We ran r²SCAN+rVV10 on the 121Sb Mössbauer parameters of RbSbS6 (#14) and found that its δ(Sb) relative to InSb is -4.39 mm/s, its eQV_zz(Sb) is 11.79 mm/s, its electric field gradient V_zz at Sb is -26.9 ×10²¹ V/m² and its quadrupole asymmetry parameter for antimony is 0.15.
We ran DFT-r2SCAN on the 121Sb Mössbauer parameters of Nb2VSb (#131) and found that its δ(Sb) relative to InSb is 3.31 mm/s, its eQV_zz(Sb) is -2.67 mm/s, its electric field gradient V_zz at Sb is 6.08 ×10²¹ V/m² and its quadrupole asymmetry parameter for antimony is 0.15.
When the 121Sb Mössbauer spectrum of Ca4SbNTe (Cmcm) is calculated with r²SCAN+rVV10, the δ(Sb) relative to InSb is 1.79 mm/s, the eQV_zz(Sb) is 2.52 mm/s, the electric field gradient V_zz at Sb is -5.74 ×10²¹ V/m² and the quadrupole asymmetry parameter for antimony is 0.20.
When the 121Sb Mössbauer parameters of RbSbBrF3 (#2) is calculated with DFT-r2SCAN, the δ(Sb) relative to InSb is -5.79 mm/s, the eQV_zz(Sb) is 13.51 mm/s, the electric field gradient V_zz at Sb is -30.8 ×10²¹ V/m² and the quadrupole asymmetry parameter for antimony is 0.26.
When the 121Sb Mössbauer parameters of MgRh2Sb (#225) is calculated with DFT-r2SCAN, the δ(Sb) relative to InSb is 3.37 mm/s and the eQV_zz(Sb) is 0.00 mm/s.
We ran DFT-r2SCAN on the 121Sb Mössbauer parameters of HfNiSb (#187) and found that its δ(Sb) relative to InSb is 3.09 mm/s, its eQV_zz(Sb) is -0.12 mm/s, its electric field gradient V_zz at Sb is 0.27 ×10²¹ V/m² and its quadrupole asymmetry parameter for antimony is 0.00.
We ran r²SCAN+rVV10 on the 121Sb Mössbauer parameters of CsLi2AcSb2 (#164) and found that its δ(Sb) relative to InSb is 1.46 mm/s, its eQV_zz(Sb) is -0.85 mm/s, its electric field gradient V_zz at Sb is 1.94 ×10²¹ V/m² and its quadrupole asymmetry parameter for antimony is 0.00.
When the 121Sb Mössbauer parameters of Ba2Au6GeSb (#12) is calculated with DFT-r2SCAN, the δ(Sb) relative to InSb is -0.41 mm/s, the eQV_zz(Sb) is -9.73 mm/s, the electric field gradient V_zz at Sb is 22.2 ×10²¹ V/m² and the quadrupole asymmetry parameter for antimony is 0.62.
We ran DFT-r2SCAN on the 121Sb Mössbauer parameters of Au7GaSn2Sb2 (#139) and found that its δ(Sb) relative to InSb is -2.61 mm/s, its eQV_zz(Sb) is 3.01 mm/s, its electric field gradient V_zz at Sb is -6.87 ×10²¹ V/m² and its quadrupole asymmetry parameter for antimony is 0.00.
When the 121Sb Mössbauer parameters of Cd2FeSbO6 (#146) is calculated with DFT-r2SCAN, the δ(Sb) relative to InSb is 7.60 mm/s, the eQV_zz(Sb) is -0.67 mm/s, the electric field gradient V_zz at Sb is 1.53 ×10²¹ V/m² and the quadrupole asymmetry parameter for antimony is 0.00.
When the 121Sb Mössbauer spectrum of SrNi2BiSb (P21/m) is calculated with DFT-r2SCAN, the δ(Sb) relative to InSb is 1.84 mm/s, the eQV_zz(Sb) is -1.09 mm/s, the electric field gradient V_zz at Sb is 2.49 ×10²¹ V/m² and the quadrupole asymmetry parameter for antimony is 0.90.
We ran DFT-r2SCAN on the 121Sb Mössbauer parameters of In7Sb (#225) and found that its δ(Sb) relative to InSb is -2.99 mm/s and its eQV_zz(Sb) is 0.00 mm/s.
We ran DFT-r2SCAN on the 121Sb Mössbauer parameters of Y2ScCSb (#123) and found that its δ(Sb) relative to InSb is 1.84 mm/s, its eQV_zz(Sb) is 3.66 mm/s, its electric field gradient V_zz at Sb is -8.35 ×10²¹ V/m² and its quadrupole asymmetry parameter for antimony is 0.00.
When the 121Sb Mössbauer parameters of Pd2BiSb (#57) is calculated with DFT-r2SCAN, the δ(Sb) relative to InSb is -0.48 mm/s, the eQV_zz(Sb) is -1.53 mm/s, the electric field gradient V_zz at Sb is 3.50 ×10²¹ V/m² and the quadrupole asymmetry parameter for antimony is 0.72.
When the 121Sb Mössbauer spectrum of Sr2ZnSbO6 (I4/m) is calculated with DFT-r2SCAN, the δ(Sb) relative to InSb is 8.16 mm/s, the eQV_zz(Sb) is -0.18 mm/s, the electric field gradient V_zz at Sb is 0.41 ×10²¹ V/m² and the quadrupole asymmetry parameter for antimony is 0.00.
We ran r²SCAN+rVV10 on the 121Sb Mössbauer parameters of Li2SrPbSb2 (#164) and found that its δ(Sb) relative to InSb is 0.67 mm/s, its eQV_zz(Sb) is -0.96 mm/s, its electric field gradient V_zz at Sb is 2.18 ×10²¹ V/m² and its quadrupole asymmetry parameter for antimony is 0.00.